DFT results

At the revPBE level, the (110) facet of B2 NiAl in Pm$\bar{3}$m (12.3 Å thick) (remark: doubtful: it includes the strain energy of another functional's geometry) shows an E$_{surf}$ of 1.45 J m⁻². According to MACE-MPA-0 (machine-learned potential), the (110) facet of zinc-blende CdO (10.8 Å thick) has an E$_{surf}$ of 0.71 J m⁻². As measured, CdO (Fm-3m) has a mean surface energy of 0.5 J/m² (rough surface enthalpy from heat of dissolution of powder, heat of solution calorimetry). According to DFT (PBEsol), the (010) surface of Ni2GeSi in Pmc21 (11.3 Å film) has an E$_{surf}$ of 2.24 J m⁻². According to DFT-LDA, the (11-20) surface of WC-type MoN in P-6m2 (10.0 Å film) (remark: doubtful: it includes the strain energy of another functional's geometry) has an E$_{surf}$ of 2.45 J m⁻². At the PET-OMAD-S (machine-learned potential) level, the (10$\bar{1}$0) facet of Ti$_{2}$CN in R$\bar{3}$m (5.2 Å thick) shows an E$_{surf}$ of 3.89 J m⁻². At the DFT (PBE) level, the (100) facet of AlTaO$_{4}$ in C2/m (5.8 Å thick) (remark: doubtful: it includes the strain energy of another functional's geometry) shows an E$_{surf}$ of 0.64 J m⁻². At the r2SCAN meta-GGA level, the (11$\bar{2}$0) facet of Sm-type Li (7.7 Å thick) (remark: doubtful: it includes the strain energy of another functional's geometry) shows an E$_{surf}$ of 0.47 J m⁻². According to SevenNet-0 (machine-learned potential), the (010) facet of GeSi$_{2}$N$_{4}$ in P2$_{1}$/m (7.5 Å thick) has an E$_{surf}$ of 2.32 J m⁻². According to DFT-LDA, the (001) surface of InGaBi2 in P-4m2 (14.2 Å film) has an E$_{surf}$ of 0.35 J m⁻². At the PET-OMat-S (machine-learned potential) level, the (010) facet of RuIr$_{5}$ in C2/m (12.1 Å thick) shows an E$_{surf}$ of 2.86 J m⁻². At the DFT (PBEsol) level, the (11$\bar{2}$0) facet of RuCoAl$_{4}$ in R$\bar{3}$m (8.1 Å thick) (remark: doubtful: it includes the strain energy of another functional's geometry) shows an E$_{surf}$ of 1.66 J m⁻². At the WC level, the (110) facet of Fe$_{2}$PtPd in Pmmm (6.5 Å thick) (remark: doubtful: it includes the strain energy of another functional's geometry) shows an E$_{surf}$ of 2.19 J m⁻². At the r²SCAN+rVV10 level, the (010) facet of FeCoB$_{2}$ in Amm2 (5.7 Å thick) (remark: doubtful: it includes the strain energy of another functional's geometry) shows an E$_{surf}$ of 3.37 J m⁻². According to DFT (PBEsol), the (110) facet of tetragonal GeO$_{2}$ (9.4 Å thick) has an E$_{surf}$ of 1.16 J m⁻². According to rigid-ion Morse (force field), the (010) facet of TiSiO$_{4}$ in Cmmm (9.6 Å thick) has an E$_{surf}$ of 1.78 J m⁻². At the optB88-vdW level, the (110) facet of Nb$_{2}$SiC in P4/mmm (4.8 Å thick) (remark: doubtful: it includes the strain energy of another functional's geometry) shows an E$_{surf}$ of 0.60 J m⁻².